{"formula": "AuSbO4", "sg": "P21/c", "xc": "r2SCAN meta-GGA", "magnetic moment [μB/atom]": 0.00}
{"formula": "TaSe", "sg": "P-3m1", "xc": "r2SCAN+rVV10", "crystal density [g/cm^3]": 10.31, "formation energy with respect to competing phases [meV atom⁻¹]": 255, "cohesive energy E_c [eV/atom]": 6.02, "electronic DOS g(E_F) [per eV per atom]": 0.58}
{"formula": "Mn6Mg7Li31N26", "sg": "P1", "xc": "r2SCANh", "E_f [eV/atom]": -0.61}
{"formula": "MoCu3O6", "sg": "C2/c", "xc": "r2SCAN meta-GGA", "calculated VBM–CBM gap [eV]": 0.69}
{"formula": "aluminium phosphate", "sg": "P-4n2", "xc": "r2SCAN+rVV10", "E_f [eV/atom]": -2.86, "experiment": "AlPO4 (phase not stated): formation enthalpy = -1733.8 kJ/mol, or -2.9949 eV/atom (single crystal, 298 K)"}
{"formula": "CuHf2Si3", "sg": "Amm2", "xc": "r2SCAN meta-GGA", "crystal density [g/cm^3]": 8.90, "formation energy with respect to competing phases [meV atom⁻¹]": 10, "cohesive energy E_c [eV/atom]": 5.70, "electronic DOS g(E_F) [per eV per atom]": 0.33}
{"formula": "InAlO", "sg": "P3", "xc": "r2SCAN meta-GGA", "atomic volume [Å^3/atom]": 15.9}
{"formula": "Ni2Al2O5", "sg": "P21/m", "xc": "r2SCAN+U", "crystal density [g/cm^3]": 4.99, "formation energy with respect to competing phases [meV atom⁻¹]": 33}
{"formula": "CuRuFeMnTi2", "sg": "P4/nmm", "xc": "r2SCAN meta-GGA", "E_f [eV/atom]": -0.36}
{"formula": "ordered MgSe0.6S0.4", "sg": "P63/mmc", "xc": "r2SCAN+rVV10", "E_f [eV/atom]": -1.53}
{"formula": "Rb3Y2(AsO4)3", "sg": "R-3c", "xc": "r2SCAN meta-GGA", "atomic volume [Å^3/atom]": 17.4}
{"formula": "NdCaLiF6", "sg": "P3", "xc": "r2SCAN meta-GGA", "remark": "4f moments left out", "magnetic moment [μB/atom]": 0.00}
{"formula": "Th4NiN3(131) slab", "sg": "Cmcm", "case": "nonmagnetic calculation", "xc": "r2SCAN meta-GGA", "surface energy γ [J/m²]": 1.32}
{"formula": "Nb4Ta19MnS16", "sg": "Pm", "xc": "DFT-LDA", "atomic volume [Å^3/atom]": 17.2}
{"formula": "Fe3Mn3Si2B", "sg": "P-62m", "xc": "r2SCAN meta-GGA", "shear modulus μ [GPa]": 92, "Young's modulus [GPa]": 231}
{"formula": "CoCrErSi2(100) slab", "sg": "P4/nmm", "xc": "r2SCAN meta-GGA", "surface energy γ [J/m²]": 1.82}